DFT results

Compound & System & Method & Remark & log10 of the rate coefficient in s⁻¹ for crossing the barrier out of the adsorbed state at 300 °C & log10 of the rate coefficient in s⁻¹ for crossing the barrier out of the adsorbed state at 400 °C \\
\hline
Si(100)-(2×1), with one H on each dimer atom & reaction Si-H* + SbCl3 → Si-SbCl2* + HCl (ligand exchange on a hydrogen-ended surface), 1.18 nm² cell & transition-state theory on HSE06-D3(BJ)//r2SCAN+rVV10 & not checked against measurements; a lower path may exist & -3.1 & -0.7 \\